Within r2SCAN+rVV10, a short-circuited RuO2(100)/Hf0.5Zr0.5O2(001)/RuO2(100) capacitor with a polar Pca2_1 film and O-terminated electrodes (8 cation planes thick, ordered alloy, rutile RuO2 strained to fit the film, abrupt single-domain model, polarization counted from cubic fluorite, with 1 O added for each outermost cation at its top interface, polarized away from the top interface, at the interface that the polarization points away from) (remark: not checked against measurements; the film reconstructed here) is found to have an O(film)–O(electrode) contacts per unit interface area of 3.8 per nm², a closest-contact distance d_min from film-side O to electrode-side O of 1.41 Å, an average O(film)–O(electrode) contact distance of 1.42 Å, a number of contacts from film O to electrode Ru, normalized by interface area of 7.6 per nm², a length of the shortest contact between oxygen in the film and ruthenium in the electrode of 1.78 Å and a mean contact distance d(O_film–Ru_electrode) of 1.93 Å.